Simulation summary

* amorphous form of InGaZnO4, In atom (neighbours O at 2.02, 2.08, 2.13, 2.25 and 2.30 Å; nearest metal Zn at 2.98 Å; 5.04 Å from the defect) at an O vacancy (charge +1; the missing O was bonded to 1 In, 1 Ga and 1 Zn; nearest metals Ga at 1.9 Å, Zn at 2.3 Å, In at 2.5 Å, Zn at 3.2 Å and In at 3.4 Å): HSE06 on r²SCAN geometries (remark: a learned potential made the glass; it may ionize in a larger cell; this form is never the stable one in HSE06) s-orbital spin population in the atom's PAW sphere 0.009 electrons, p-orbital spin population in the atom's PAW sphere 0.004 electrons, d-orbital spin population in the atom's PAW sphere 0.001 electrons
* amorphous In-Ga-Zn oxide (In:Ga:Zn = 1:3:6), Ga atom (neighbours O at 1.81, 1.84, 1.87 and 1.88 Å; nearest metal Zn at 2.89 Å; 2.83 Å from the defect) at interstitial H (charge 0; as H on metal; nearest metals Zn at 1.7 Å, Zn at 1.7 Å, Ga at 2.8 Å, Zn at 2.8 Å and Zn at 3.1 Å): DFT-r2SCAN (remark: a learned potential made the glass; the structure isn't a minimum in HSE06; this form is never the stable one in HSE06) s-orbital spin population in the atom's PAW sphere -0.002 electrons, p-orbital spin population in the atom's PAW sphere -0.003 electrons, d-orbital spin population in the atom's PAW sphere 0.001 electrons
* amorphous Ga-Zn oxide (Ga:Zn = 1:1), Zn atom (neighbours O at 1.98, 2.00, 2.04 and 2.05 Å; H at 2.03 Å; nearest metal Ga at 2.82 Å; 1.9 Å from the defect) at an O vacancy holding one H (charge 0; as H on metal; the missing O was bonded to 2 Ga and 1 Zn; nearest metals Zn at 1.9 Å, Ga at 1.9 Å, Ga at 2.3 Å, Zn at 3.3 Å and Ga at 3.3 Å): DFT-r2SCAN (remark: a learned potential made the glass; this form is never the stable one in HSE06) s-orbital spin population in the atom's PAW sphere 0.002 electrons, p-orbital spin population in the atom's PAW sphere 0.002 electrons, d-orbital spin population in the atom's PAW sphere 0.004 electrons
* amorphous In-Zn oxide (In:Zn = 1:3), O atom (neighbours Zn at 1.97 Å (which has 4 O), Zn at 1.99 Å (4 O), Zn at 2.00 Å (4 O), Zn at 2.06 Å (4 O); 2.39 Å from the defect) at interstitial H (charge 0; as H on metal; nearest metals Zn at 1.7 Å, Zn at 2.0 Å, Zn at 2.0 Å, Zn at 2.7 Å and Zn at 3.1 Å): DFT-r2SCAN (remark: a learned potential made the glass; the structure isn't a minimum in HSE06; this form is never the stable one in HSE06) s-orbital spin population in the atom's PAW sphere 0.005 electrons, p-orbital spin population in the atom's PAW sphere 0.075 electrons